Computed values

TiVInC (space group P-3m1), Sn substituting for In, 1 in 8 by HSE06 -> ΔE_sub -0.1 eV
SnGe8Si3 (space group P3m1), phosphorus replacing germanium (P_{Ge}) (site 1 of 8), 1-in-32 replacement by OFR2 (remark: doubtful: it includes the strain energy of another functional's geometry) -> ΔE_sub 0.4 eV